Calculated properties

## GeSeS (space group P2$_1$/c), nitrogen-on-selenium substitution
r²SCAN+rVV10 with HSE06 band edges results
emission width at 300 K (electron capture at charge 0): 0.40 eV

## TmNiC$_2$ (space group Amm2), neutral vacant nickel site, Ni-rich
DFT (r2SCAN) results
unrelaxed formation energy: 2.20 eV
change of net moment without 4f moments: 0.0 μB